DFT results

[DFT-r2SCAN] ordered Cd₀.₅Zn₀.₅Se₀.₇₅Te₀.₂₅ in #8 (remark: without LO-TO splitting): maximum zone-center phonon frequency (no LO-TO splitting) = 209 1/cm
[MACE-MPA-0 (machine-learned potential)] GaCu₂Ag in #123: arithmetic mean of the Voigt and Reuss shear moduli = 24.31 GPa, Hill-averaged Young's modulus = 67.96 GPa, second-order elastic constant C11 = 150.6 GPa, second-order elastic constant C12 = 70.96 GPa, second-order elastic constant C13 = 110.4 GPa, second-order elastic constant C33 = 117.5 GPa